Computed values

(21-32) twinning boundary in Hf (hcp) by DFT-r2SCAN → minimum Hf–Hf separation 2.80 Å
isolated Cr⁰–Ba⁰ atom pair, lowest electronic state found, head-on collision, by centre-of-mass energy by scalar-relativistic LDA (remark: not checked against measurements) → distance of closest approach r_0 at E = 1000 eV 0.615 Å, distance of closest approach r_0 at E = 3000 eV 0.4411 Å
bare W(110), N atom (bonded to 2 C and Si, and to W of the surface; one of 2 alike) of intact adsorbed SiMe2(NMe2)2, coverage 0.88 per nm² by RPBE ΔSCF on r2SCAN+rVV10 geometries (remark: not checked against measurements; at best metastable, as a reacted form is lower) → E_B(N 1s) + Φ(adsorbate-free surface) − E_B(N 1s, N bonded to 2 C and Si in SiMe2(NMe2)2 gas) 0.95 eV
Ni on the Si sublattice at the (011) twin in C54 TiSi2, 0.88 solute atoms per nm², with a the shortest axis and c the longest by r2SCAN + Landauer transport (remark: this method missed its lab check on pure metals' clean boundaries; may not be converged) → solute-induced increase in specific grain boundary resistance 0.314 fΩ m², areal resistance 1.14 fΩ m², 1 − T̄ (T̄ = mean electron transmission probability) 41.1 %, areal Landauer conductance 0.3604 ×10¹⁵ S/m²